According to DFT (r2SCAN), Sr4HfTi3O11 [Pm] has a density of states within about 0.4 eV of the Fermi level of 0.214 states/eV per atom, a spin polarisation near the Fermi level of 46.95 %, a largest spin moment on one atom of 0.471 μB and an energy of mixing from Sr4Ti4O11 and Sr4Hf4O11 in the Pmm2 structure of 3.884 meV/atom. According to DFT-PBEsol, Zn substituting for Cu in Pt2AuCu [P63/mmc] (12.5% Zn) has a density of states within about 0.4 eV of the Fermi level of 0.589 states/eV per atom.